Calculations on the (001) face of tetragonal AuCuIn [#139] (6.8 Å thick film) with DFT (PBEsol) yield an E_surf of 0.82 J/m2.
With DFT (PBEsol), we obtain for the (111) face of cubic Sc2Rh6B [#225] (18.3 Å thick film) an E_surf of 2.41 J/m2.